Computed values

At the r2SCAN level, rhombohedral Ti2Mn3Sb2 (R3m) shows an average volume per atom of 18 Å³ per atom.